Within the study of a defect (r²SCAN, against HSE06's band edges), As$_{\mathrm{S}}$ in MgBe$_{2}$S$_{3}$ [Cc] is found to have a defect's formation energy in mid-gap, under the growth that favours it of 1.23 eV.
Ni$_{\mathrm{Al}}$ in ordered Sc$_{0.25}$Al$_{0.75}$N [Cm] was studied in the study of a defect (r²SCAN, against HSE06's band edges), where its defect's formation energy in mid-gap, under the growth that favours it equals 2.49 eV.
Co$_{\mathrm{i}}$ in ordered GaSb$_{0.25}$As$_{0.75}$ [P-43m] was studied in the study of a defect (r²SCAN+rVV10, against HSE06's band edges), where its defect's formation energy in mid-gap, under the growth that favours it equals 1.86 eV and its interstitial's formation energy in mid-gap, from its element equals 1.70 eV.
Within the study of a defect (r²SCAN, against HSE06's band edges), H$_{\mathrm{i}}$ in ordered LiGaTe$_{0.5}$Se$_{1.5}$ [C2] is found to have a defect's formation energy in mid-gap, under the growth that favours it of 1.94 eV.